First-principles data

## CuNi2Ir [#123]
PBEsol results
density of states N(E) averaged over approximately EF ± 0.4 eV: 1.529 states/eV per atom
electron spin polarization in an energy window around EF: -20.81 %
largest local magnetic moment (spin contribution): 0.437 Bohr magnetons

## WNbO4 [#164]
rev-vdW-DF2 results
remark: doubtful
density of states N(E) averaged over approximately EF ± 0.4 eV: 0.318 states/eV per atom

## TiZrMoHfO8 [#3]
r2SCAN results
density of states N(E) averaged over approximately EF ± 0.4 eV: 0.208 states/eV per atom
electron spin polarization in an energy window around EF: 94.07 %
largest local magnetic moment (spin contribution): 1.551 Bohr magnetons

## ordered Ni2Ge0.75Si0.25 [#25], uniaxial strain ∥ [010]: +1.5%, transverse dimensions constant
r2SCAN results
density of states N(E) averaged over approximately EF ± 0.4 eV: 0.538 states/eV per atom
energy relative to the unstrained structure: 2.345 meV/atom
axial stress under uniaxial loading (tensile positive): 4.387 GPa